Within r²SCAN, ScZrAg4Ga2 [P-6m2] is found to have an electrical resistivity at 300 K of 32.9 μΩ cm. CuIr [R-3m] was studied in r²SCAN (remark: doubtful), where its electrical resistivity at 300 K equals 13.0 μΩ cm.